{"compound": "Ti-Mo-Co compound Ti3MoCo2", "space_group": "Cmmm", "method": "DFT (r2SCAN)", "volume per atom [Å³/atom]": 14.1}
{"compound": "La-Cu compound LaCu3", "space_group": "P63/mmc", "method": "DFT (PBEsol)", "volume per atom [Å³/atom]": 18.1}